DFT results

chromium adatom on iron (100) | RPBE (remark: functionals disagree on its spin) | nearest-neighbor Fe distance at the saddle point of the minimum-barrier hop: 2.21 Å | adatom z coordinate at the saddle point of the easiest hop, with the clean surface's topmost atom at z = 0: 1.16 Å | Bader charge at the saddle point for the most favorable hop: 0.31 e | adatom local spin magnetic moment, magnitude, by Hirshfeld analysis at the saddle of the minimum-barrier hop: 3.45 Bohr magnetons